DFT results

| formula | system | method | remark | infrared intensity (per cell, field normal to the surface) [km/mol] |
|---|---|---|---|---|
| Q³ α-cristobalite SiO2(101) surface (4.9 SiOH nm⁻²) | band of the Si-O stretch of OH bonded to Si (mixed with the bend of OH bonded to Si; motion of the slab's own bonds; 6 modes per cell) at the reacting site before the step O-H* + SiMe3(NMe2) → O-SiMe3* + HNMe2, 1.6 nm² surface cell | rev-vdW-DF2 | not checked against measurements | 410 |